Simulation summary

At the HSE03 level, Cu2BrI (P3m1) shows a calculated min. direct gap of 1.982 eV.

According to PBE+D3(BJ), chalcopyrite zinc tin diphosphide (ε_[001] = -1.5%, uniaxial) has a calculated min. direct gap of 0.887 eV. In experiments on unstrained ZnSnP2 (I-42d), the band gap is 1.45 eV (298 K).